DFT results

Holes in CaSn2O5 in P-1 was studied in HSE06 + spin-orbit coupling, where its thermopower at 600 K for a doping level of 1e+18 cm⁻³ equals 812 μV/K, its thermopower at 600 K for a doping level of 1e+19 cm⁻³ equals 613 μV/K, its thermopower at 600 K for a doping level of 1e+20 cm⁻³ equals 415 μV/K and its thermopower at 600 K for a doping level of 1e+21 cm⁻³ equals 218 μV/K. Within r2SCAN, perovskite GdScO3 (300 K) is found to have a cubic force at classical thermal amplitudes (% of harmonic) of 14, a percent of heat-carrying phonon scattering due to four-phonon processes of 14 and a 100 × κC/(κP + κC) of 11. Within r2SCAN+rVV10, NaSn2Cl5 in Pnnm is found to have an rms displacement u_rms of Cl along [100] at T = 298 K of 0.166 Å, a square root of the b-axis mean-square displacement of Cl at 298 K of 0.164 Å and an rms displacement of Cl along c at 298 K of 0.152 Å. Sr3P4 in Fdd2 was studied in r2SCAN and r2SCAN+rVV10 (remark: signs depend on the cell's orientation), where its ionic part of the EO coefficient r23 equals 0.05 pm/V, its ionic part of the EO coefficient r51 equals 0.94 pm/V, its ionic part of the EO coefficient r13 equals 0.56 pm/V, its ionic part of the EO coefficient r33 equals 1.34 pm/V and its ionic part of the EO coefficient r42 equals 1.39 pm/V.